Calculated properties

- Sr-Ag-In compound SrAg2In2 [No. 139]: r²SCAN wavelength of the reflectance dip 570 nm, R at the reflectance dip 63 %
- Th6Si2PTe3 [No. 12]: r²SCAN+rVV10 wavelength of the reflectance dip 630 nm, R at the reflectance dip 27 %
- Hf5O2N5 [No. 8]: r²SCAN wavelength of the reflectance dip 510 nm, R at the reflectance dip 17 %
- Ba2IrCu [Amm2]: r²SCAN wavelength of the reflectance dip 650 nm, R at the reflectance dip 40 %
- Y-Pt-Au compound Y3Pt7Au2 [No. 166]: r²SCAN wavelength of the reflectance dip 660 nm, R at the reflectance dip 59 %
- BaRu2Ge2B [No. 123]: r²SCAN wavelength of the reflectance dip 460 nm, R at the reflectance dip 33 %
- W-Ru-Ir compound W5RuIr4 [No. 123]: r²SCAN wavelength of the reflectance dip 580 nm, R at the reflectance dip 56 %
- Ca-Zr-Rh compound CaZrRh2 [No. 123]: r²SCAN wavelength of the reflectance dip 420 nm, R at the reflectance dip 36 %
- strontium palladium copper antimonide SrPdCuSb2 [No. 129]: r²SCAN wavelength of the reflectance dip 500 nm, R at the reflectance dip 29 %
- Y-Mg-Zn compound YMgZn4 [No. 191]: r²SCAN wavelength of the reflectance dip 580 nm, R at the reflectance dip 45 %
- Hf-Mn-Fe compound Hf2MnFe [No. 123]: r²SCAN wavelength of the reflectance dip 600 nm, R at the reflectance dip 37 %
- titanium palladium arsenide Ti2PdAs2 [No. 194]: r²SCAN wavelength of the reflectance dip 410 nm, R at the reflectance dip 40 %
- Nb3Se3S [No. 176]: r²SCAN wavelength of the reflectance dip 700 nm, R at the reflectance dip 40 %
- Sr-Ni-Au-Sn compound SrNiAuSn2 [No. 129]: r²SCAN wavelength of the reflectance dip 390 nm, R at the reflectance dip 35 %
- Sc6Ru5Cu [Immm]: r²SCAN wavelength of the reflectance dip 450 nm, R at the reflectance dip 39 %
- rhodium niobium selenide RhNb3Se6 [No. 182]: r²SCAN wavelength of the reflectance dip 710 nm, R at the reflectance dip 35 %